Computed values

[TPSS] AlCu (P42/mmc) (remark: doubtful): density of states N(E) averaged over approximately EF ± 0.2 eV = 0.264 states/eV per atom
[HSE] SrMgScPt2 (I-4m2): density of states N(E) averaged over approximately EF ± 0.2 eV = 0.382 states/eV per atom, Voigt–Reuss–Hill shear modulus = 28.66 GPa, E_Hill = 76.66 GPa, C11 = 106.1 GPa, C12 = 54.90 GPa, C13 = 65.20 GPa
[r²SCAN+SOC] ordered NbAs0.4P0.6 (P-6m2): density of states N(E) averaged over approximately EF ± 0.2 eV = 0.209 states/eV per atom
[GGA-PBEsol] ZrBaSe2 (P63/mmc): density of states N(E) averaged over approximately EF ± 0.2 eV = 0.741 states/eV per atom